Calculated properties

We ran GGA-PBEsol on orthorhombic WGe2 (Cmcm) and found that its ΔE_f is 0.2 eV/atom. We ran GGA-PBEsol on a Zr-for-vanadium substitution (Zr_V) (site 1 of 2) in InVO4-I (1 in 4) (remark: doubtful: it relaxed to a cell whose proportions differ from the given one's by over 8%) and found that its computed maximum bandgap in the neighbourhood of the Fermi energy is 2.801 eV and its computed highest occupied to lowest unoccupied eigenvalue gap is 0.231 eV. We ran optB88-vdW on orthorhombic PdAl3 (Pnma) and found that its DOS within ~0.4 eV of E_F is 0.264 states/eV per atom. We ran GGA-PBEsol on cubic TiMnRhCo (F-43m) and found that its ΔE_f is -0.4 eV/atom. When the (110) surface of Ni3Fe (P4/mmm) (3.5 Å film) is calculated with r²SCAN, the DOS within ~0.2 eV of E_F is 1.112 states/eV per atom, the spin polarization P close to the Fermi level is -74.75 % and the max. atomic spin moment m_s is 3.286 μB. We ran r2SCAN+SOC on the (001) surface of TaTi4C5 (I4/m) (8.7 Å film) (remark: doubtful: it includes the strain energy of another functional's geometry) and found that its surface energy γ is 1.8 J m⁻². We ran r²SCAN on B substituting for Al (site 3 of 3) in In4GaAl3N8 (P3m1) (1 in 9) and found that its a-axis length is 3.309 Å, its length of lattice vector c is 21.72 Å, its ⟨d⟩ from the doped site to its 4 NNs is 1.737 Å and its relative variation of the volume per atom is -1.602 %. We ran MS-PBEl on the (100) surface of Ta6CrRu (I4/mmm) (11.2 Å film) (remark: doubtful: it includes the strain energy of another functional's geometry) and found that its surface energy γ is 2.8 J m⁻². We ran HSE on a neutral Pd-on-Au antisite defect (Pd_Au) (site 2 of 3) in orthorhombic PdAu3 (Pmm2) (32-atom cell) and found that its DOS within ~0.4 eV of E_F is 0.260 states/eV per atom. We ran optB86b-vdW on a (010)-oriented surface of monoclinic SiGe2N4 (P2_1/m) (4.5 Å film) and found that its EA is 5.6 eV. We ran DFT-LDA on a (0001)-oriented slab of Ta5Mo2 (about 13 Å thick ({111} on the underlying cubic axes), with W for the outermost Ta) and found that its computed bandgap is 0.0 eV. When the (110) surface of antifluorite Li2S (Fm-3m) (4.0 Å film) is calculated with HSE06@PBE, the ionization potential is 5.9 eV. We ran BLYP on a neutral Sn-on-Pt antisite defect (Sn_Pt) in monoclinic SnPtO4 (P2/m) (24-atom cell, from the pure elements) (remark: doubtful: it includes the strain energy of another functional's geometry) and found that its formation enthalpy is -2.1 eV. When monoclinic Ba4Bi7Sb (P2/m) is calculated with r²SCAN, the computed bandgap is 0.0 eV. When a 2D form of rhombohedral Ti2PSe2 (R-3m) (1 layer) is calculated with PBEsol+DMFT, the highest long-lived on-site d-electron moment in the paramagnetic (PM) phase is 0.065 μB, the maximum short-time (τ = 0) d-shell moment is 1.546 μB and the quasiparticle mass enhancement is 1.127. When a (010)-oriented surface of monoclinic Ti4W (P2_1/m) (6.9 Å film) is calculated with rev-vdW-DF2 (remark: doubtful: it includes the strain energy of another functional's geometry), the surface energy γ is 2.2 J m⁻². When tetragonal MgAu6 (P4/mmm) is calculated with r²SCAN, the a-axis length is 4.016 Å and the length of lattice vector c is 8.134 Å. When a Se-for-Bi substitution (Se_Bi) (site 2 of 2) in rhombohedral BaBiO3 (R-3) (1 in 6) is calculated with DFT-LDA (remark: doubtful: it includes the strain energy of another functional's geometry), the substitutional energy is 0.8 eV. When a neutral N vacancy (site 6 of 7) in Ga3Al5N7As (Cm) (32-atom cell) is calculated with HISS, the DOS within ~0.4 eV of E_F is 0.062 states/eV per atom. We ran r²SCAN on a neutral missing Sc atom (V_Sc) in tetragonal ScRuGa5 (P4/mmm) (28-atom cell) and found that its DOS within ~0.4 eV of E_F is 0.385 states/eV per atom. When a neutral missing Ga atom (V_Ga) in tetragonal AuGaSe2 (P4_2/m) (32-atom cell) is calculated with r²SCAN, the net spin magnetization integrated over the cell is 1 μB and the max. atomic spin moment m_s is 0.182 μB. When the (11-20) surface of wurtzite AlP (P63mc) (7.7 Å film) is calculated with DFT-LDA, the ionization potential is 6.0 eV. When Sn3PtS7Te (R3m) is calculated with DFT-LDA, the computed maximum bandgap in the neighbourhood of the Fermi energy is 0.367 eV and the computed highest occupied to lowest unoccupied eigenvalue gap is 0.367 eV. We ran PBEsol+D3(BJ) on monoclinic SrCF (C2/m) (remark: doubtful: it includes the strain energy of another functional's geometry) and found that its ΔE_f is -2.0 eV/atom. When monoclinic Ta5V4Mo (Cm) is calculated with GGA-PBEsol, the atomic volume is 16 A^3/atom. When a (11-20)-oriented surface of hexagonal LaZnSi (P-6m2) (23.0 Å film) is calculated with AM05, the vacuum work function is 2.9 eV. We ran r²SCAN on Ni6CuAgAl4 (I4/mmm) and found that its DOS within ~0.4 eV of E_F is 0.464 states/eV per atom, its isotropic shear modulus μ (Hill approximation) is 61.56 GPa, its modulus of elasticity (Hill average) is 164.9 GPa, its excess enthalpy over a mechanical mixture of P4/mmm Ni3CuAl2 and P4/mmm Ni3AgAl2 is 22.31 meV/atom, its ν (Hill average) is 0.340 and its polycrystalline P-wave velocity is 5.881 km/s. When Mg2AuAl (Fmmm) is calculated with LAK (remark: doubtful: it includes the strain energy of another functional's geometry), the excess enthalpy over a mechanical mixture of I4/mmm Mg3Al and I4/mmm Au3Al is -254.5 meV/atom. When a (001)-oriented surface of monoclinic Ba4AgGe (C2/c) (12.3 Å film) is calculated with HISS (remark: doubtful: it includes the strain energy of another functional's geometry), the surface energy γ is 0.4 J m⁻². We ran DFT-LDA on a Cu-for-Zn substitution (Cu_Zn) in LiNbO3-type ZnGeO3 (1 in 8) and found that its net spin magnetization integrated over the cell is 1 μB and its max. atomic spin moment m_s is 0.612 μB. When SrMgPd5P2 (P4/mmm) is calculated with r²SCAN, the DOS within ~0.4 eV of E_F is 0.312 states/eV per atom. We ran HSE on Li substituting for Ni in ZrNi2Si2 (I4/mmm) (1 in 10) and found that its DOS within ~0.4 eV of E_F is 0.357 states/eV per atom.